Calculated properties

When the (11-20) surface of Mg2Ag3In [P-3m1] (9.4 Å film) is calculated with r2SCAN+D3(BJ)-ATM, the surface energy is 1.00 J/m².

When the (11-20) surface of GaAl2N2P [P3m1] (5.0 Å film) is calculated with HSE (remark: doubtful: it includes the strain energy of another functional's geometry), the surface energy is 1.03 J/m².

We ran PET-OMat-S (machine-learned potential) on the monoclinic BiAlS₂(0 1 0) surface [P2/c] (10.5 Å film) and found that its surface energy is 0.38 J/m².

When the (010) surface of YO2 [C2/m] (7.4 Å film) is calculated with LDA (remark: doubtful: it includes the strain energy of another functional's geometry), the surface energy is 1.55 J/m².

When the hexagonal CdCaPH(112̄0) surface [P6₃mc] (6.3 Å film) is calculated with PET-MAD-S 1.6 (machine-learned potential), the surface energy is 0.78 J/m².

We ran GGA-PBEsol on the orthorhombic Zn₅Pd₆Mg(0 1 0) surface [Cmmm] (18.4 Å film) and found that its surface energy is 1.61 J/m².

When the tetragonal PtCoSr₂O₆(1 0 0) surface [I4/m] (7.9 Å film) is calculated with LDA (remark: doubtful: it includes the strain energy of another functional's geometry), the surface energy is 1.40 J/m².

We ran GGA-PBEsol on the (110) surface of TiTaMoAl [P4mm] (4.6 Å film) and found that its surface energy is 2.33 J/m².

We ran HISS+SOC on the (11-20) surface of Pb3SnS3Se [R3m] (10.4 Å film) (remark: doubtful: it includes the strain energy of another functional's geometry) and found that its surface energy is 0.25 J/m².

We ran MACE-MPA-0 (machine-learned potential) on the tetragonal MnW₂Ti(1 0 0) surface [P4/nmm] (8.6 Å film) and found that its surface energy is 2.65 J/m².

We ran GGA-PBEsol on the rhombohedral ZnCu₂RuY₄(112̄0) surface [R3̄m] (9.7 Å film) and found that its surface energy is 1.19 J/m².

We ran HSE on the tetragonal IrSc₂O₆(0 0 1) surface [P4₂/mnm] (18.7 Å film) (remark: doubtful: it includes the strain energy of another functional's geometry) and found that its surface energy is 1.67 J/m².

We ran LDA on the (100) surface of Ta2Ge [Pnma] (6.8 Å film) (remark: doubtful: it includes the strain energy of another functional's geometry) and found that its surface energy is 3.26 J/m².

We ran r2SCAN+D4 on the (11-20) surface of LuLaO2 [R-3m] (6.7 Å film) and found that its surface energy is 1.66 J/m².

We ran GGA-PBEsol on the monoclinic WZnCd₂O₆(0 1 0) surface [P2₁/c] (5.5 Å film) and found that its surface energy is 0.67 J/m².

We ran HSEsol on the (100) surface of GaSb [I-4m2] (13.6 Å film) (remark: doubtful: it includes the strain energy of another functional's geometry) and found that its surface energy is 0.50 J/m².

When the monoclinic GaZnFe₄(1 1 0) surface [C2/m] (14.0 Å film) is calculated with HSE (remark: doubtful: it includes the strain energy of another functional's geometry), the surface energy is 1.77 J/m².

When the orthorhombic Cd₆SSe₅(1 0 0) surface [Cmmm] (8.4 Å film) is calculated with r²SCAN, the surface energy is 0.36 J/m².

We ran r²SCAN on the (001) surface of V5Se2S2 [C2/m] (12.9 Å film) and found that its surface energy is 0.69 J/m².

We ran LDA on the orthorhombic Nb₂TaGe₆(0 0 1) surface [C222] (20.2 Å film) (remark: doubtful: it includes the strain energy of another functional's geometry) and found that its surface energy is 2.07 J/m².

When the monoclinic AlPt₅(1 0 0) surface [C2/m] (5.7 Å film) is calculated with BEEF-vdW (remark: doubtful: it includes the strain energy of another functional's geometry), the surface energy is 1.53 J/m².

We ran LDA on the tetragonal CoFeCaC₂(1 0 0) surface [I4̄m2] (10.2 Å film) (remark: doubtful: it includes the strain energy of another functional's geometry) and found that its surface energy is 2.57 J/m².

When the rhombohedral ZnCdMg₂Te₄(112̄0) surface [R3m] (11.2 Å film) is calculated with MACE-MPA-0 (machine-learned potential), the surface energy is 0.23 J/m².

We ran r2SCAN+rVV10 on the cubic BiFeBa₂O₆(1 1 0) surface [Fm3̄m] (11.7 Å film) (remark: not the ground state; doubtful: it includes the strain energy of another functional's geometry) and found that its surface energy is 1.02 J/m².

When the monoclinic InPt₂Ba₂(0 1 0) surface [C2/c] (9.3 Å film) is calculated with r²SCAN, the surface energy is 0.82 J/m².

When the monoclinic InZnRbAs₂(1 0 0) surface [C2/m] (6.7 Å film) is calculated with GGA-PBEsol, the surface energy is 0.36 J/m².

We ran vdW-DF-C09 on the (100) surface of MoRuAl4 [Cmmm] (9.0 Å film) (remark: doubtful: it includes the strain energy of another functional's geometry) and found that its surface energy is 2.04 J/m².

We ran r2SCAN+rVV10 on the rhombohedral PtCoGe₄(112̄0) surface [R3̄m] (6.1 Å film) and found that its surface energy is 1.28 J/m².

We ran LDA on the monoclinic In₃Pt₂Y₂(0 0 1) surface [C2/m] (20.3 Å film) (remark: doubtful: it includes the strain energy of another functional's geometry) and found that its surface energy is 1.28 J/m².

When the rhombohedral Cu₄Pt₃(112̄0) surface [R3m] (6.7 Å film) is calculated with MEAM (force field), the surface energy is 1.76 J/m².

We ran PET-OMAD-S (machine-learned potential) on the (110) surface of YAg2Al2 [P4/nmm] (8.5 Å film) and found that its surface energy is 1.27 J/m².

We ran GGA-PBEsol on the cubic AlAu₂Ti(1 1 0) surface [Fm3̄m] (9.0 Å film) and found that its surface energy is 1.42 J/m².